Compound & Symmetry & Case & Functional & Remark & Result \\
\hline
monoclinic ZrO2 & P21/c & Al on Zr's site next to N on O's site, charge -1, spin 1/2, on the O site with 3 Zr at a mean 2.09 Å, about C1 symmetry, nucleus: O with 3 Zr at 2.04 to 2.17 Å, 2.98 Å from the atom with the most spin & hybrid DFT (HSE06) & this charge is never the stable one & principal ¹⁷O hyperfine value (smallest in size) -1.32 MHz; principal ¹⁷O hyperfine value (middle in size) -1.60 MHz; principal ¹⁷O hyperfine value (largest in size) -11.9 MHz; core-polarization part of the isotropic ¹⁷O hyperfine coupling 2.78 MHz \\
amorphous In-Ga-Zn oxide (In:Ga:Zn = 5:1:3) & - & metal atom (of those within 4 Å) whose 1s level changes most at an O vacancy (charge +2) & r²SCAN ΔSCF & not checked against measurements; a learned potential made the glass; without the cell's charged background, about 0.2 eV higher per unit of positive charge; most sites include a lasting rearrangement of the glass & core-level Zn 2p binding-energy shift (relative to its element's mean in the defect-free film, mean over 13 sites where that is Zn) 0.44 eV; core-level Zn 2p binding-energy shift (relative to its element's mean in the defect-free film, lowest of 13 sites where that is Zn) -0.60 eV; core-level Zn 2p binding-energy shift (relative to its element's mean in the defect-free film, highest of 13 sites where that is Zn) 1.23 eV; core-level Zn 2p binding-energy shift (relative to its element's mean in the defect-free film, mean over the 6 sites where it's bonded to 3 O) 0.89 eV; core-level Zn 2p binding-energy shift (relative to its element's mean in the defect-free film, mean over the 6 sites where it's bonded to 4 O) 0.09 eV \\
gas-phase dissociative electron attachment e⁻ + Ge(hmds)(OH) → Ge(OH)⁻ + hmds & - & hmds: bis(trimethylsilyl)amido & B2GP-PLYP-D3(BJ)//ωB97X-D3(BJ) & not checked against measurements & thermochemical threshold energy at 0 K 3.53 eV \\
ZrHfO4 & #7 & nearest-neighbor F_O–Sr_Hf pair, polar orthorhombic phase, Hf and Zr in alternate (001) planes, charge 0, spin 1/2, on the O site with 2 Hf and 1 Zr at a mean 2.11 Å, about C1 symmetry, nucleus: Sr with 1 F at 2.25 Å and 7 O at 2.31 to 3.13 Å, part of the defect, 4.67 Å from the atom with the most spin & PBEsol on HSE06 geometries & this charge is never the stable one; the defect's images may have set the spin's place; the isotropic part lacks core polarization & isotropic ⁸⁷Sr hyperfine coupling a -2.64 MHz; axial ⁸⁷Sr hyperfine coupling b (A∥ = a + 2b) -2.85 MHz \\
CO adsorbed on a silicon-terminated NiSi2(111) slab precovered with 15.6 nickel atoms per nm² & - & 1.15 nm² of surface per periodic cell & optB88-vdW//rev-vdW-DF2 & the same calculation in rev-vdW-DF2 missed its lab check on clean surfaces & adsorption energy (negative if bound) -1.59 eV; change in adsorption energy from the clean surface (positive if weaker) -1.33 eV \\
zincblende GaAs & #216 & nearest-neighbor As_Ga–Ga_As pair, charge 0, atom: As with 4 Ga at 2.44 to 2.49 Å, 3.9 Å from the defect & PBEsol ΔSCF on r²SCAN geometries & such values missed their lab check; one k-point can split like atoms by about 0.3 eV & core-level As 3d binding-energy shift (relative to the perfect crystal) -0.15 eV \\
N3≡Ga• + NH2 near the polar-face Si3N4/GaN interface & - & 0.6 Å from the Si3N4/Ga-face GaN(0001) interface (interface 1), on the GaN side & hybrid DFT (HSE06) & one site in one model; the defect moves or rebonds away from this site; the site was built around H, so may be tight; a lower structure may be missing; the passivant also bonds to other atoms; its depth differs with its charge; not checked against measurements & binding energy (positive if bound) relative to a free NH2 radical (Fermi level at the CBM of GaN) 3.55 eV \\
aqueous conversion of [Pb(C6H4O7)(H2O)]²⁻ (distorted seesaw, singlet, ligand bound by 1 alcohol O and 2 carboxyl O) to [Pb(C6H5O7)(OH)(H2O)]²⁻ (square pyramidal, singlet, ligand bound by 1 alcohol OH and 2 carboxyl O, protonated at coordinated alcohol O) & - & balanced by liquid water; ligand, in any protonation state: citrate & PBE0-D3(BJ)/SMD//B3LYP-D4 with no outer waters & not checked against measurements & standard Gibbs energy change at 25 °C 20.0 kJ/mol \\
hydroxylated α-Al2O3 substrate, (0001) face, bridging OH site density 15.3 nm⁻² & - & reaction O-H* + (O)2AlEt* → (O)3Al* + C2H6 (later ligand exchange; following O-H* + AlEt3 → O-AlEt2* + C2H6 and then O-H* + O-AlEt2* → (O)2AlEt* + C2H6; the grafted Al is bonded to two O and one OH of the surface), cell cross-section 1.37 nm² parallel to the surface & rev-vdW-DF2//r²SCAN+rVV10 & not checked against measurements & reaction energy (to the separated products) -0.07 eV; reaction energy (to the adsorbed products, before desorption) -0.28 eV; desorption energy of the gaseous product 0.21 eV \\
a-In-Zn-O (cation ratio In:Zn = 1:5) & - & O atom (bonded to 1 In and 2 Zn at 1.90 to 2.15 Å), defect-free, melt-quenched sample 6 & HSE06 on r²SCAN geometries & such values missed their lab check; a learned potential made the glass & quadrupole coupling C_Q of ¹⁷O 4.63 MHz \\
gaseous TiCpMe3 & - & name: (cyclopentadienyl)trimethyltitanium & G0W0@ωB97X-D3(BJ)//ωB97X-D3(BJ) & not checked against measurements & binding energy of occupied level 7 (counted from the highest, with levels of like energy grouped) 13.6 eV; binding energy of occupied level 8 (counted from the highest, with levels of like energy grouped) 14.0 eV; binding energy of occupied level 9 (counted from the highest, with levels of like energy grouped) 17.8 eV; binding energy of occupied level 10 (counted from the highest, with levels of like energy grouped) 18.2 eV; binding energy of occupied level 11 (counted from the highest, with levels of like energy grouped) 21.1 eV; binding energy of occupied level 12 (counted from the highest, with levels of like energy grouped) 22.8 eV \\
gaseous BiF4 & - & name: bismuth tetrafluoride & binary-encounter-Bethe (BEB) theory on Hartree-Fock orbitals with an ωB97M-V threshold & this method missed its lab check; its ionization threshold is unsure & peak total electron-impact ionization cross section 6.84 Å² \\